{"compound": "ScMnGe", "space_group": "P-62m", "method": "vdW-DF-cx", "density of states within about 0.4 eV of the Fermi energy [states/eV per atom]": 0.919, "spin polarization around the Fermi energy [%]": -28.76, "largest local magnetic moment (spin contribution) [Bohr magnetons]": 2.935}